Computed values

Within DFT-r2SCAN, cubic Cs2GdYCl6 in Fm-3m is found to have a density of 3.83 g/cm³, an energy above competing phases of 131 meV/atom, a cohesive energy of 3.98 eV/atom and a states at Fermi level of 0.47 per eV per atom.

Within r2SCAN+U, trigonal Cu2Co9O11 in P-3m1 is found to have a density of 6.18 g/cm³, an energy above competing phases of 50 meV/atom and a states at Fermi level of 0.26 per eV per atom.

rhombohedral Li6NH3 in R-3 was studied in DFT-PBE, where its density equals 0.89 g/cm³, its energy above competing phases equals 67 meV/atom and its cohesive energy equals 2.51 eV/atom.

Within DFT-r2SCAN, cubic Fe9Co4Si3 in Fm-3m is found to have a density of 7.71 g/cm³ and a states at Fermi level of 0.49 per eV per atom.

Within DFT-PBE, orthorhombic LiFeS2 in Pna21 is found to have a density of 2.66 g/cm³, an energy above competing phases of 85 meV/atom and a cohesive energy of 3.91 eV/atom.

orthorhombic Y2PtAs in Cmcm was studied in r2SCAN+rVV10, where its density equals 7.97 g/cm³, its energy above competing phases equals 95 meV/atom, its cohesive energy equals 5.95 eV/atom and its states at Fermi level equals 0.62 per eV per atom.

LiSnTa2S4 in R-3m was studied in r2SCAN+rVV10, where its density equals 7.04 g/cm³, its cohesive energy equals 5.48 eV/atom and its states at Fermi level equals 0.186 per eV per atom.

cubic TlMo2F7 in Fm-3m was studied in r2SCAN+U, where its density equals 6.19 g/cm³ and its energy above competing phases equals 296 meV/atom.

tetragonal Ba2MgRhSn2 in P4/nmm was studied in DFT-r2SCAN, where its density equals 5.68 g/cm³, its cohesive energy equals 3.61 eV/atom and its states at Fermi level equals 0.90 per eV per atom.

cubic Cs2Sn2Se2S3 in P-43m was studied in DFT-r2SCAN, where its density equals 3.27 g/cm³, its energy above competing phases equals 24 meV/atom and its cohesive energy equals 3.31 eV/atom.

Within DFT-r2SCAN, cubic Tm3AuN in Pm-3m is found to have a density of 11.95 g/cm³, an energy above competing phases of 107 meV/atom and a states at Fermi level of 0.85 per eV per atom.

monoclinic Rb2FeO3 in C2/m was studied in r2SCAN+U, where its density equals 3.71 g/cm³ and its energy above competing phases equals 119 meV/atom.

hexagonal SrBeGe in P-6m2 was studied in DFT-r2SCAN, where its density equals 4.26 g/cm³, its cohesive energy equals 3.59 eV/atom and its states at Fermi level equals 0.32 per eV per atom.

tetragonal SrGd2TlN in P4/mmm was studied in DFT-r2SCAN, where its density equals 8.33 g/cm³, its energy above competing phases equals 101 meV/atom, its cohesive energy equals 4.22 eV/atom and its states at Fermi level equals 0.11 per eV per atom.

monoclinic ordered Ba0.5Sr0.5HgO2 in C2/m was studied in DFT-r2SCAN, where its density equals 6.52 g/cm³, its energy above competing phases equals 7 meV/atom and its cohesive energy equals 3.82 eV/atom.

In the lab, Li6VCl8 (Fm-3m) shows a density of 2.28 g/cm³ (powder). Within DFT-PBE, Li6VCl8 Suzuki phase is found to have a density of 2.27 g/cm³, an energy above competing phases of 23 meV/atom and a cohesive energy of 3.49 eV/atom.

cubic Y3Au4In5 in P-43m was studied in DFT-r2SCAN, where its density equals 8.99 g/cm³, its cohesive energy equals 3.83 eV/atom and its states at Fermi level equals 0.65 per eV per atom.

Within r2SCAN+rVV10, tetragonal Ag2SrO2 in I41/amd is found to have a density of 6.83 g/cm³, an energy above competing phases of 66 meV/atom and a cohesive energy of 4.10 eV/atom.

Experimentally, ScAl3 (Pm-3m) has a density of 3.032 g/cm³ (X-ray density). Within DFT-PBE, L12 scandium trialuminide is found to have a density of 3.02 g/cm³, an energy above competing phases of -91 meV/atom, a cohesive energy of 4.06 eV/atom and a states at Fermi level of 0.33 per eV per atom.

Within DFT-r2SCAN, monoclinic Na2ZnGeO4 in Pc is found to have a density of 3.89 g/cm³, an energy above competing phases of -20 meV/atom and a cohesive energy of 4.25 eV/atom.

Experiment gives CeVO4 (I41/amd) a density of 4730 kg/m³ (295 K). Within r2SCAN+U, CeVO4 in I41/amd is found to have a density of 4.76 g/cm³ and an energy above competing phases of -90 meV/atom.

In experiments on BeO (P63mc), the density is 3.03 g/cm³ (293 K) and the cohesive energy is 6.12 eV per atom (heats of formation). Within DFT-r2SCAN, wurtzite BeO in P63mc is found to have a density of 3.03 g/cm³ and a cohesive energy of 6.30 eV/atom.

Within DFT-PBE, cubic MgGa2Br4 in Fd-3m is found to have a density of 3.40 g/cm³, an energy above competing phases of 72 meV/atom and a cohesive energy of 2.67 eV/atom.

cubic Na2TlBi in Fm-3m was studied in DFT-r2SCAN, where its density equals 6.82 g/cm³, its energy above competing phases equals -25 meV/atom and its cohesive energy equals 2.01 eV/atom.

In experiments on FeOCl (Pmmn), the density is 3.606 g/cm³ (single crystal, X-ray density). orthorhombic ferric oxychloride (FeOCl) in Pmm2 was studied in r2SCAN+U, where its density equals 3.14 g/cm³.

Within r2SCAN+D4, monoclinic C2H3O2Br in P21 is found to have a density of 2.07 g/cm³ and an energy above competing phases of 331 meV/atom.

K2Sr2Ir2O9 in P321 was studied in DFT-r2SCAN, where its density equals 6.06 g/cm³, its energy above competing phases equals 9 meV/atom and its cohesive energy equals 4.70 eV/atom.

Within DFT-PBE, cubic TmNi4In in F-43m is found to have a density of 9.96 g/cm³, an energy above competing phases of -46 meV/atom and a states at Fermi level of 0.81 per eV per atom.

CsBaNbSe4 in P21 was studied in DFT-PBE, where its density equals 4.20 g/cm³ and its cohesive energy equals 4.22 eV/atom.

monoclinic Pb2MnNbO6 in Cm was studied in r2SCAN+U, where its density equals 8.34 g/cm³ and its energy above competing phases equals 42 meV/atom.

Within r2SCAN+U+rVV10, monoclinic FeMoCl6 in P2 is found to have a density of 3.39 g/cm³.

Within DFT-r2SCAN, orthorhombic Na2Pt3Si5 in Ibam is found to have a density of 7.63 g/cm³, an energy above competing phases of 46 meV/atom, a cohesive energy of 4.76 eV/atom and a states at Fermi level of 0.38 per eV per atom.